We ran r2SCAN on CuMg2AlTe4 [I-4] and found that its bulk modulus is 45 GPa.
When MgHf4C3N2 [R-3m] is calculated with r2SCAN, the bulk modulus is 221 GPa.
When ordered Mg0.75Hg0.25Te [P-43m] is calculated with r²SCAN+rVV10, the bulk modulus is 40 GPa.
We ran r2SCAN on Y2CoCuGa2 [Pmc2_1] and found that its bulk modulus is 84 GPa.